{"formula": "Br4 Cd3 Cl2", "sg": "P-1", "case": "nanosheet, 1-layer-thick film", "xc": "HSE06@PBE", "calculated VBM–CBM gap [eV]": 4.6}
{"formula": "Fe1 Mn1 Ni2", "sg": "I-4m2", "xc": "LDA", "remark": "not the ground state", "net spin moment [μ_B/atom]": 0.3}